DFT results

3C-SiC [F-43m], point defect Y_C, 1×10²⁰ cm⁻³ defects in the +3 charge state, Y displaced from the lattice site on relaxation, without phonon–carrier scattering
functional: PBEsol (partly with r2SCAN force constants) + T-matrix and Boltzmann transport
remark: the same calculation in r2SCAN missed its lab check on dopants that give free carriers; the defect's scattering is probably a little low; from a small supercell, whose images affect the defect strongly
average rate of phonon scattering by defects at 2 THz from bond-stiffness changes alone: 0.70 ns⁻¹
average rate of phonon scattering by defects at 3 THz from bond-stiffness changes alone: 9.0 ns⁻¹
average rate of phonon scattering by defects at 4 THz from bond-stiffness changes alone: 210 ns⁻¹
average rate of phonon scattering by defects at 6 THz from bond-stiffness changes alone: 170 ns⁻¹
average rate of phonon scattering by defects at 8 THz from bond-stiffness changes alone: 210 ns⁻¹
average rate of phonon scattering by defects at 12 THz from bond-stiffness changes alone: 190 ns⁻¹

beta-Ga2O3, point defect Fe_Ga, octahedral Ga site, charge +2, 3 unpaired electrons, no free-carrier scattering, 1e20 defects/cm³
functional: HSE06 (partly with r2SCAN force constants) + T-matrix and Boltzmann transport
remark: the same calculation in r2SCAN missed its lab check on dopants that give free carriers; the defect's scattering is probably a little low; leaves out scattering by the defect's spin or reorientation; the change in the bonds probably reaches beyond the atoms calculated; the longest shear waves are probably too slow
average rate of phonon scattering by defects at 1 THz from bond-stiffness changes alone: 0.55 ns⁻¹

wurtzite ZnO [P63mc], point defect Mo_Zn, q = +4, n_def = 1 × 10²⁰ cm⁻³, no scattering by free carriers
functional: r2SCAN + T-matrix and Boltzmann transport
remark: this method missed its lab check on dopants that give free carriers; the defect's scattering is probably a little low; the change in the bonds probably reaches beyond the atoms calculated; rough, as a distortion around the defect is nearly unstable
average rate of phonon scattering by defects at 1.5 THz from bond-stiffness changes alone: 64 ns⁻¹
average rate of phonon scattering by defects at 2 THz from bond-stiffness changes alone: 230 ns⁻¹
average rate of phonon scattering by defects at 3 THz from bond-stiffness changes alone: 150 ns⁻¹
average rate of phonon scattering by defects at 4 THz from bond-stiffness changes alone: 140 ns⁻¹

wurtzite AlN, point defect P_N, electrically neutral, 1x10^20 defects/cc
functional: PBEsol (partly with r2SCAN force constants) + T-matrix and Boltzmann transport
remark: the same calculation in r2SCAN missed its lab check
average rate of phonon scattering by defects at 2 THz from bond-stiffness changes alone: 0.32 ns⁻¹
average rate of phonon scattering by defects at 3 THz from bond-stiffness changes alone: 2.2 ns⁻¹
average rate of phonon scattering by defects at 4 THz from bond-stiffness changes alone: 10 ns⁻¹
average rate of phonon scattering by defects at 6 THz from bond-stiffness changes alone: 140 ns⁻¹
average rate of phonon scattering by defects at 8 THz from bond-stiffness changes alone: 95 ns⁻¹
average rate of phonon scattering by defects at 12 THz from bond-stiffness changes alone: 62 ns⁻¹

ZnInGaO4 [R3m], point defect Ca_In, ordered model, q = -1, n_def = 1×10²⁰ cm⁻³, without phonon-carrier scattering
functional: r2SCAN + T-matrix and Boltzmann transport
remark: this method missed its lab check on dopants that give free carriers; the defect's scattering is probably a little low; the real, disordered material conducts heat much less well
average rate of phonon scattering by defects at 0.5 THz from bond-stiffness changes alone: 0.0046 ns⁻¹
average rate of phonon scattering by defects at 1 THz from bond-stiffness changes alone: 0.065 ns⁻¹
average rate of phonon scattering by defects at 1.5 THz from bond-stiffness changes alone: 0.32 ns⁻¹
average rate of phonon scattering by defects at 2 THz from bond-stiffness changes alone: 32 ns⁻¹
average rate of phonon scattering by defects at 3 THz from bond-stiffness changes alone: 24 ns⁻¹
average rate of phonon scattering by defects at 4 THz from bond-stiffness changes alone: 16 ns⁻¹

BN [F-43m], Be on B's site, charge -1, no free-carrier scattering, 1e20 defects/cm³
functional: r2SCAN + T-matrix and Boltzmann transport
remark: this method missed its lab check on dopants that give free carriers; the defect's scattering is probably a little low
average rate of phonon scattering by defects at 3 THz from bond-stiffness changes alone: 0.013 ns⁻¹
average rate of phonon scattering by defects at 4 THz from bond-stiffness changes alone: 0.042 ns⁻¹
average rate of phonon scattering by defects at 6 THz from bond-stiffness changes alone: 0.23 ns⁻¹
average rate of phonon scattering by defects at 8 THz from bond-stiffness changes alone: 0.81 ns⁻¹
average rate of phonon scattering by defects at 12 THz from bond-stiffness changes alone: 6.6 ns⁻¹
average rate of phonon scattering by defects at 16 THz from bond-stiffness changes alone: 37 ns⁻¹

zinc-blende GaAs [F-43m], point defect Sn_Ga, q = +1, n_def = 1 × 10²⁰ cm⁻³, no scattering by free carriers
functional: HSE06 (partly with r2SCAN force constants) + T-matrix and Boltzmann transport
remark: the same calculation in r2SCAN missed its lab check on dopants that give free carriers; the defect's scattering is probably a little low
average rate of phonon scattering by defects at 0.5 THz from bond-stiffness changes alone: 0.0012 ns⁻¹
average rate of phonon scattering by defects at 1 THz from bond-stiffness changes alone: 0.027 ns⁻¹
average rate of phonon scattering by defects at 1.5 THz from bond-stiffness changes alone: 0.21 ns⁻¹
average rate of phonon scattering by defects at 2 THz from bond-stiffness changes alone: 2.0 ns⁻¹
average rate of phonon scattering by defects at 3 THz from bond-stiffness changes alone: 4.9 ns⁻¹
average rate of phonon scattering by defects at 4 THz from bond-stiffness changes alone: 0.23 ns⁻¹

zinc-blende InP [F-43m], O on P's site, charge -1, no free-carrier scattering, 1e20 defects/cm³
functional: HSE06 (partly with r2SCAN force constants) + T-matrix and Boltzmann transport
remark: the same calculation in r2SCAN missed its lab check on dopants that give free carriers; the defect's scattering is probably a little low; from a small supercell, whose images affect the defect strongly
average rate of phonon scattering by defects at 0.5 THz from bond-stiffness changes alone: 0.092 ns⁻¹
average rate of phonon scattering by defects at 1 THz from bond-stiffness changes alone: 2.5 ns⁻¹
average rate of phonon scattering by defects at 1.5 THz from bond-stiffness changes alone: 83 ns⁻¹
average rate of phonon scattering by defects at 2 THz from bond-stiffness changes alone: 67 ns⁻¹
average rate of phonon scattering by defects at 3 THz from bond-stiffness changes alone: 55 ns⁻¹

C [Fd-3m], point defect O_C, q = -2, n_def = 1 × 10²⁰ cm⁻³, no scattering by free carriers
functional: PBEsol (partly with r2SCAN force constants) + T-matrix and Boltzmann transport
remark: the same calculation in r2SCAN missed its lab check on dopants that give free carriers; from a small supercell, whose images affect the defect strongly
average rate of phonon scattering by defects at 4 THz from bond-stiffness changes alone: 0.51 ns⁻¹
average rate of phonon scattering by defects at 6 THz from bond-stiffness changes alone: 3.2 ns⁻¹
average rate of phonon scattering by defects at 8 THz from bond-stiffness changes alone: 45 ns⁻¹
average rate of phonon scattering by defects at 12 THz from bond-stiffness changes alone: 140 ns⁻¹
average rate of phonon scattering by defects at 16 THz from bond-stiffness changes alone: 140 ns⁻¹
average rate of phonon scattering by defects at 24 THz from bond-stiffness changes alone: 110 ns⁻¹

c-BAs, point defect Ge_B, q = +1, n_def = 1 × 10²⁰ cm⁻³, no scattering by free carriers
functional: PBEsol (partly with r2SCAN force constants) + T-matrix and Boltzmann transport
remark: the same calculation in r2SCAN missed its lab check on dopants that give free carriers; from a small supercell, whose images affect the defect strongly
average rate of phonon scattering by defects at 1.5 THz from bond-stiffness changes alone: 0.062 ns⁻¹
average rate of phonon scattering by defects at 2 THz from bond-stiffness changes alone: 0.23 ns⁻¹
average rate of phonon scattering by defects at 3 THz from bond-stiffness changes alone: 2.1 ns⁻¹
average rate of phonon scattering by defects at 4 THz from bond-stiffness changes alone: 31 ns⁻¹
average rate of phonon scattering by defects at 6 THz from bond-stiffness changes alone: 32 ns⁻¹
average rate of phonon scattering by defects at 8 THz from bond-stiffness changes alone: 13 ns⁻¹

bixbyite In2O3 [Ia-3], point defect Mg_In, C2 site of the In sublattice, net charge -1, 1x10^20 defects per cm^3, ignoring scattering by free electrons and holes
functional: PBEsol (partly with r2SCAN force constants) + T-matrix and Boltzmann transport
remark: the same calculation in r2SCAN missed its lab check on dopants that give free carriers; the defect's scattering is probably a little low
average rate of phonon scattering by defects at 0.5 THz from bond-stiffness changes alone: 0.0033 ns⁻¹
average rate of phonon scattering by defects at 1 THz from bond-stiffness changes alone: 0.057 ns⁻¹
average rate of phonon scattering by defects at 1.5 THz from bond-stiffness changes alone: 0.33 ns⁻¹
average rate of phonon scattering by defects at 2 THz from bond-stiffness changes alone: 1.2 ns⁻¹
average rate of phonon scattering by defects at 3 THz from bond-stiffness changes alone: 12 ns⁻¹
average rate of phonon scattering by defects at 4 THz from bond-stiffness changes alone: 37 ns⁻¹

monoclinic HfO2 [P21/c], As on Hf's site, charge -1, no free-carrier scattering, 1e20 defects/cm³
functional: r2SCAN + T-matrix and Boltzmann transport
remark: this method missed its lab check on dopants that give free carriers; the defect's scattering is probably a little low; the host's anharmonic force constants fit less well than usual
average rate of phonon scattering by defects at 1.5 THz from bond-stiffness changes alone: 1.6 ns⁻¹
average rate of phonon scattering by defects at 2 THz from bond-stiffness changes alone: 7.1 ns⁻¹
average rate of phonon scattering by defects at 3 THz from bond-stiffness changes alone: 51 ns⁻¹
average rate of phonon scattering by defects at 4 THz from bond-stiffness changes alone: 52 ns⁻¹
average rate of phonon scattering by defects at 6 THz from bond-stiffness changes alone: 54 ns⁻¹
average rate of phonon scattering by defects at 8 THz from bond-stiffness changes alone: 71 ns⁻¹

wurtzite GaN [P63mc], Mo on Ga's site, charge +1, 2 unpaired electrons, no free-carrier scattering, 1e20 defects/cm³
functional: PBEsol (partly with r2SCAN force constants) + T-matrix and Boltzmann transport
remark: the same calculation in r2SCAN missed its lab check on dopants that give free carriers; the defect's scattering is probably a little low; leaves out scattering by the defect's spin or reorientation; from a small supercell, whose images affect the defect strongly
average rate of phonon scattering by defects at 1 THz from bond-stiffness changes alone: 0.071 ns⁻¹
average rate of phonon scattering by defects at 1.5 THz from bond-stiffness changes alone: 0.39 ns⁻¹
average rate of phonon scattering by defects at 2 THz from bond-stiffness changes alone: 1.5 ns⁻¹
average rate of phonon scattering by defects at 3 THz from bond-stiffness changes alone: 25 ns⁻¹
average rate of phonon scattering by defects at 4 THz from bond-stiffness changes alone: 49 ns⁻¹
average rate of phonon scattering by defects at 6 THz from bond-stiffness changes alone: 25 ns⁻¹

diamond cubic Si, point defect Ta_Si, 1×10²⁰ cm⁻³ defects in the +1 charge state, Ta displaced from the lattice site on relaxation, without phonon–carrier scattering
functional: PBEsol (partly with r2SCAN force constants) + T-matrix and Boltzmann transport
remark: the same calculation in r2SCAN missed its lab check on dopants that give free carriers; from a small supercell, whose images affect the defect strongly
average rate of phonon scattering by defects at 1 THz from bond-stiffness changes alone: 0.28 ns⁻¹
average rate of phonon scattering by defects at 1.5 THz from bond-stiffness changes alone: 1.6 ns⁻¹
average rate of phonon scattering by defects at 2 THz from bond-stiffness changes alone: 6.4 ns⁻¹
average rate of phonon scattering by defects at 3 THz from bond-stiffness changes alone: 140 ns⁻¹
average rate of phonon scattering by defects at 4 THz from bond-stiffness changes alone: 120 ns⁻¹
average rate of phonon scattering by defects at 6 THz from bond-stiffness changes alone: 110 ns⁻¹

zinc-blende GeSi [F-43m], V on Ge's site, ordered model, charge -1, 2 unpaired electrons, no free-carrier scattering, 1e20 defects/cm³
functional: PBEsol (partly with r2SCAN force constants) + T-matrix and Boltzmann transport
remark: the same calculation in r2SCAN missed its lab check on dopants that give free carriers; leaves out scattering by the defect's spin or reorientation; from a small supercell, whose images affect the defect strongly; the real, disordered material conducts heat much less well
average rate of phonon scattering by defects at 0.5 THz from bond-stiffness changes alone: 0.052 ns⁻¹
average rate of phonon scattering by defects at 1 THz from bond-stiffness changes alone: 0.95 ns⁻¹
average rate of phonon scattering by defects at 1.5 THz from bond-stiffness changes alone: 6.8 ns⁻¹
average rate of phonon scattering by defects at 2 THz from bond-stiffness changes alone: 69 ns⁻¹
average rate of phonon scattering by defects at 3 THz from bond-stiffness changes alone: 82 ns⁻¹
average rate of phonon scattering by defects at 4 THz from bond-stiffness changes alone: 65 ns⁻¹